DFT results

- wurtzite gallium nitride, As_N–Li_Ga pair, charge +1, spin 1/2, about C1 symmetry, nucleus: Ga with 4 N at 1.93 to 1.97 Å and 1 Li at 2.58 Å, 4.12 Å from the atom with the most spin: PBEsol on HSE06 geometries (remark: a lower, rearranged state exists; the isotropic part lacks core polarization) ⁶⁹Ga isotropic hyperfine coupling -15.1 MHz, ⁶⁹Ga anisotropic hyperfine parameter b (A∥ = a + 2b) 2.00 MHz
- monoclinic gallium oxide, Be_Ga–Ti_Ga pair, charge +1, spin 1/2, on the Ga site with 4 O at a mean 1.84 Å and the Ga site with 6 O at a mean 2.00 Å, about Cs symmetry, nucleus: Ga with 6 O at 1.94 to 2.10 Å, 4.18 Å from the atom with the most spin, mean of 2 alike: DFT-HSE06 (remark: the isotropic part lacks core polarization) ⁶⁹Ga isotropic hyperfine coupling -3.33 MHz, ⁶⁹Ga anisotropic hyperfine parameter b (A∥ = a + 2b) 0.22 MHz